| compound | space group | method | distance to the next valence band [eV] |
|---|---|---|---|
| Bi2Ti3(PO4)6 | R3 | r2SCAN | 0.02 |